First-principles data

With r2SCAN + T-matrix and Boltzmann transport, we obtain for Y on In's site in bixbyite In2O3 (space group Ia-3) (C2-symmetric In site, neutral, 1e20 defects/cm³) (remark: this method missed its lab check) a κ_lat at 300 K with the defects modeled as pure mass disorder of 13.3 W/(m K) and a LTC at 300 K with the defect modelled solely by changes in interatomic force constants of 13.3 W/(m K).
Calculations on V on Si's site in 4H-SiC (space group P63mc) (4H polytype, quasi-cubic (k) Si site, charge +1, no free-carrier scattering, 1e20 defects/cm³, averaged over directions) with HSE06 (partly with r2SCAN force constants) + T-matrix and Boltzmann transport (remark: the same calculation in r2SCAN missed its lab check on dopants that give free carriers; the defect's scattering is probably a little low; from a small supercell, whose images affect the defect strongly) yield a 300 K lattice thermal conductivity with phonon MFPs boundary-limited to 20 nm of 26.8 W/(m K), a 300 K lattice thermal conductivity with phonon MFPs boundary-limited to 100 nm of 61.0 W/(m K) and a 300 K lattice thermal conductivity with phonon MFPs boundary-limited to 1000 nm of 127 W/(m K).
With PBEsol (partly with r2SCAN force constants) + T-matrix and Boltzmann transport, we obtain for a Sn atom occupying a Hf lattice site in monoclinic hafnium oxide (charge state -2, free-carrier scattering neglected, directionally averaged) (remark: the same calculation in r2SCAN missed its lab check on dopants that give free carriers; the defect's scattering is probably a little low; the host's anharmonic force constants fit less well than usual) a lattice thermal conductivity at 300 K for a defect concentration of 1 × 10¹⁷ cm⁻³ of 13.1 W/(m K), a lattice thermal conductivity κ_L (300 K, 1e18 defects/cm³) of 13.1 W/(m K), a κ_lat(300 K) at a defect concentration of 1×10¹⁹ cm⁻³ of 12.9 W/(m K), a lattice contribution to the thermal conductivity at 300 K with 1 × 10²⁰ defects per cm³ of 11.0 W/(m K) and a phonon thermal conductivity at 300 K and a defect density of 1 × 10²¹ cm⁻³ of 5.95 W/(m K).
With r2SCAN + T-matrix and Boltzmann transport, we obtain for an As atom occupying an Al lattice site in corundum (alumina) (charge state -2, off-center As, free-carrier scattering neglected, defect concentration 1×10²⁰ cm⁻³, directionally averaged) (remark: this method missed its lab check on dopants that give free carriers; the defect's scattering is probably a little low) a 300 K lattice thermal conductivity with phonon MFPs boundary-limited to 20 nm of 9.62 W/(m K), a 300 K lattice thermal conductivity with phonon MFPs boundary-limited to 100 nm of 14.3 W/(m K) and a 300 K lattice thermal conductivity with phonon MFPs boundary-limited to 1000 nm of 20.7 W/(m K).
Calculations on a Cl atom occupying a N lattice site in 2H-aluminum nitride (defects of charge +2 at 1×10²⁰ cm⁻³, no scattering by free electrons or holes, mean over crystal directions) with r2SCAN + T-matrix and Boltzmann transport (remark: this method missed its lab check on dopants that give free carriers) yield a κ_lat at 300 K with the defects modeled as pure mass disorder of 271 W/(m K).
Calculations on a Ge atom occupying a Zn lattice site in wurtzite zinc oxide (space group P63mc, no. 186) (defects of charge +2 at 1×10²⁰ cm⁻³, no scattering by free electrons or holes, mean over crystal directions) with PBEsol (partly with r2SCAN force constants) + T-matrix and Boltzmann transport (remark: the same calculation in r2SCAN missed its lab check on dopants that give free carriers; the defect's scattering is probably a little low) yield a 300 K lattice thermal conductivity with phonon MFPs boundary-limited to 20 nm of 8.87 W/(m K), a 300 K lattice thermal conductivity with phonon MFPs boundary-limited to 100 nm of 16.6 W/(m K) and a 300 K lattice thermal conductivity with phonon MFPs boundary-limited to 1000 nm of 26.9 W/(m K).
With HSE06 (partly with r2SCAN force constants) + T-matrix and Boltzmann transport, we obtain for Te on C's site in C (space group Fd-3m) (charge -1, 1 unpaired electron, Te relaxed off the site, no free-carrier scattering, 1e20 defects/cm³) (remark: the same calculation in r2SCAN missed its lab check on dopants that give free carriers; leaves out scattering by the defect's spin or reorientation; from a small supercell, whose images affect the defect strongly) a 300 K lattice thermal conductivity with phonon MFPs boundary-limited to 20 nm of 55.1 W/(m K), a 300 K lattice thermal conductivity with phonon MFPs boundary-limited to 100 nm of 122 W/(m K) and a 300 K lattice thermal conductivity with phonon MFPs boundary-limited to 1000 nm of 187 W/(m K).
With HSE06 (partly with r2SCAN force constants) + T-matrix and Boltzmann transport, we obtain for Sb on Zr's site in monoclinic ZrO2 (space group P21/c) (charge +1, no free-carrier scattering, averaged over directions) (remark: the same calculation in r2SCAN missed its lab check on dopants that give free carriers; the defect's scattering is probably a little low; the host's anharmonic force constants fit less well than usual) a lattice thermal conductivity at 300 K for a defect concentration of 1 × 10¹⁷ cm⁻³ of 11.1 W/(m K), a lattice thermal conductivity κ_L (300 K, 1e18 defects/cm³) of 11.1 W/(m K), a κ_lat(300 K) at a defect concentration of 1×10¹⁹ cm⁻³ of 10.8 W/(m K), a lattice contribution to the thermal conductivity at 300 K with 1 × 10²⁰ defects per cm³ of 9.17 W/(m K) and a phonon thermal conductivity at 300 K and a defect density of 1 × 10²¹ cm⁻³ of 5.26 W/(m K).
Calculations on Mo on Ga's site in zinc-blende GaAs (space group F-43m) (charge -1, no free-carrier scattering, 1e20 defects/cm³) with r2SCAN + T-matrix and Boltzmann transport (remark: this method missed its lab check on dopants that give free carriers; the defect's scattering is probably a little low; the change in the bonds probably reaches beyond the atoms calculated) yield a LTC at 300 K with the defect modelled solely by changes in interatomic force constants of 36.2 W/(m K).
Calculations on a W atom occupying an In lattice site in zincblende indium phosphide (space group F-43m, no. 216) (defect conc. 1E20/cm3, q = +1, 2 unpaired e⁻, excl. free-carrier scattering) with HSE06 (partly with r2SCAN force constants) + T-matrix and Boltzmann transport (remark: the same calculation in r2SCAN missed its lab check on dopants that give free carriers; the defect's scattering is probably a little low; leaves out scattering by the defect's spin or reorientation) yield a LTC at 300 K with the defect modelled solely by changes in interatomic force constants of 41.2 W/(m K).
With HSE06 (partly with r2SCAN force constants) + T-matrix and Boltzmann transport, we obtain for a Ge atom occupying a B lattice site in zincblende boron nitride (net charge +1 per defect, number density 1 x 10^20/cm^3, scattering by free charge carriers excluded) (remark: the same calculation in r2SCAN missed its lab check on dopants that give free carriers; the defect's scattering is probably a little low; from a small supercell, whose images affect the defect strongly) a 300 K lattice thermal conductivity with phonon MFPs boundary-limited to 20 nm of 58.2 W/(m K), a 300 K lattice thermal conductivity with phonon MFPs boundary-limited to 100 nm of 142 W/(m K) and a 300 K lattice thermal conductivity with phonon MFPs boundary-limited to 1000 nm of 242 W/(m K).
With PBEsol (partly with r2SCAN force constants) + T-matrix and Boltzmann transport, we obtain for a Gd atom occupying a Mg lattice site in magnesium oxide (space group Fm-3m, no. 225) (net charge +1 per defect, number density 1 x 10^20/cm^3, scattering by free charge carriers excluded) (remark: the same calculation in r2SCAN missed its lab check on dopants that give free carriers; the defect's scattering is probably a little low) a LTC at 300 K with the defect modelled solely by changes in interatomic force constants of 43.5 W/(m K).
With HSE06 (partly with r2SCAN force constants) + T-matrix and Boltzmann transport, we obtain for interstitial H in cubic BAs (space group F-43m) (neutral, 1 unpaired electron) (remark: the same calculation in r2SCAN missed its lab check; leaves out scattering by the defect's spin or reorientation; from a small supercell, whose images affect the defect strongly; rough, as an atom is too loosely held to be harmonic) a lattice thermal conductivity at 300 K for a defect concentration of 1 × 10¹⁷ cm⁻³ of 1600 W/(m K), a lattice thermal conductivity κ_L (300 K, 1e18 defects/cm³) of 1400 W/(m K), a κ_lat(300 K) at a defect concentration of 1×10¹⁹ cm⁻³ of 709 W/(m K), a lattice contribution to the thermal conductivity at 300 K with 1 × 10²⁰ defects per cm³ of 201 W/(m K) and a phonon thermal conductivity at 300 K and a defect density of 1 × 10²¹ cm⁻³ of 66.6 W/(m K).
Calculations on Ti on a lattice site in diamond-cubic germanium (zero net charge) with HSE06 (partly with r2SCAN force constants) + T-matrix and Boltzmann transport (remark: the same calculation in r2SCAN missed its lab check; from a small supercell, whose images affect the defect strongly) yield a lattice thermal conductivity at 300 K for a defect concentration of 1 × 10¹⁷ cm⁻³ of 66.4 W/(m K), a lattice thermal conductivity κ_L (300 K, 1e18 defects/cm³) of 65.3 W/(m K), a κ_lat(300 K) at a defect concentration of 1×10¹⁹ cm⁻³ of 57.7 W/(m K), a lattice contribution to the thermal conductivity at 300 K with 1 × 10²⁰ defects per cm³ of 36.7 W/(m K) and a phonon thermal conductivity at 300 K and a defect density of 1 × 10²¹ cm⁻³ of 14.7 W/(m K).
Calculations on In on Si's site in β-Si3N4 (space group P63/m) (charge -1, no free-carrier scattering, 1e20 defects/cm³, averaged over directions) with r2SCAN + T-matrix and Boltzmann transport (remark: this method missed its lab check on dopants that give free carriers; the defect's scattering is probably a little low; may not be converged in the phonon mesh; this method makes the pure crystal's conductivity far too high) yield a 300 K lattice thermal conductivity with phonon MFPs boundary-limited to 20 nm of 16.3 W/(m K), a 300 K lattice thermal conductivity with phonon MFPs boundary-limited to 100 nm of 27.8 W/(m K) and a 300 K lattice thermal conductivity with phonon MFPs boundary-limited to 1000 nm of 40.4 W/(m K).
With r2SCAN + T-matrix and Boltzmann transport, we obtain for a B atom occupying a Ga lattice site in α-gallium nitride (neutral defects at 1e20 cm⁻³) (remark: this method missed its lab check) an in-plane (⊥ c) lattice thermal conductivity at 300 K of 155 W/(m K) and a κ_L ∥ c at 300 K of 151 W/(m K).
With HSE06 (partly with r2SCAN force constants) + T-matrix and Boltzmann transport, we obtain for an Er atom occupying an In lattice site in indium gallium zinc oxide (space group R3m, no. 160) (ordered structural model, uncharged defects at 1 × 10²⁶ m⁻³, orientation-averaged) (remark: the same calculation in r2SCAN missed its lab check; the real, disordered material conducts heat much less well) a 300 K lattice thermal conductivity with phonon MFPs boundary-limited to 20 nm of 5.54 W/(m K), a 300 K lattice thermal conductivity with phonon MFPs boundary-limited to 100 nm of 9.63 W/(m K) and a 300 K lattice thermal conductivity with phonon MFPs boundary-limited to 1000 nm of 15.9 W/(m K).
With PBEsol (partly with r2SCAN force constants) + T-matrix and Boltzmann transport, we obtain for a Zn atom occupying an Al lattice site in zincblende aluminum phosphide (net charge -1 per defect, number density 1 x 10^20/cm^3, scattering by free charge carriers excluded) (remark: the same calculation in r2SCAN missed its lab check on dopants that give free carriers; the defect's scattering is probably a little low) a 300 K lattice thermal conductivity with phonon MFPs boundary-limited to 20 nm of 9.65 W/(m K), a 300 K lattice thermal conductivity with phonon MFPs boundary-limited to 100 nm of 19.1 W/(m K) and a 300 K lattice thermal conductivity with phonon MFPs boundary-limited to 1000 nm of 32.5 W/(m K).
Calculations on an As atom occupying a Ge lattice site in rutile germanium dioxide (space group P42/mnm, no. 136) (net charge +1 per defect, number density 1 x 10^20/cm^3, scattering by free charge carriers excluded) with r2SCAN + T-matrix and Boltzmann transport (remark: this method missed its lab check on dopants that give free carriers; the defect's scattering is probably a little low; the change in the bonds probably reaches beyond the atoms calculated) yield an in-plane (⊥ c) lattice thermal conductivity at 300 K of 42.9 W/(m K) and a κ_L ∥ c at 300 K of 68.8 W/(m K).
With PBEsol (partly with r2SCAN force constants) + T-matrix and Boltzmann transport, we obtain for Sb on Be's site in wurtzite BeO (space group P63mc) (charge +1, no free-carrier scattering, 1e20 defects/cm³, averaged over directions) (remark: the same calculation in r2SCAN missed its lab check on dopants that give free carriers; the defect's scattering is probably a little low) a LTC at 300 K with the defect modelled solely by changes in interatomic force constants of 126 W/(m K).
With r2SCAN + T-matrix and Boltzmann transport, we obtain for Ti on a lattice site in c-silicon (zero net charge) (remark: this method missed its lab check) a lattice thermal conductivity at 300 K for a defect concentration of 1 × 10¹⁷ cm⁻³ of 164 W/(m K), a lattice thermal conductivity κ_L (300 K, 1e18 defects/cm³) of 159 W/(m K), a κ_lat(300 K) at a defect concentration of 1×10¹⁹ cm⁻³ of 133 W/(m K) and a lattice contribution to the thermal conductivity at 300 K with 1 × 10²⁰ defects per cm³ of 75.8 W/(m K).
With HSE06 (partly with r2SCAN force constants) + T-matrix and Boltzmann transport, we obtain for a Hf atom occupying a Ga lattice site in zincblende gallium phosphide (net charge +1 per defect, number density 1 x 10^20/cm^3, scattering by free charge carriers excluded) (remark: the same calculation in r2SCAN missed its lab check on dopants that give free carriers; the defect's scattering is probably a little low; from a small supercell, whose images affect the defect strongly) a LTC at 300 K with the defect modelled solely by changes in interatomic force constants of 48.2 W/(m K).
With PBEsol (partly with r2SCAN force constants) + T-matrix and Boltzmann transport, we obtain for O on Ge's site in zinc-blende GeSi (space group F-43m) (ordered model, neutral, O relaxed off the site, like an interstitial beside a vacancy, 1e20 defects/cm³) (remark: the same calculation in r2SCAN missed its lab check; from a small supercell, whose images affect the defect strongly; the real, disordered material conducts heat much less well; sensitive to a small gap between the defect's levels) a 300 K lattice thermal conductivity with phonon MFPs boundary-limited to 20 nm of 5.87 W/(m K), a 300 K lattice thermal conductivity with phonon MFPs boundary-limited to 100 nm of 10.0 W/(m K) and a 300 K lattice thermal conductivity with phonon MFPs boundary-limited to 1000 nm of 16.4 W/(m K).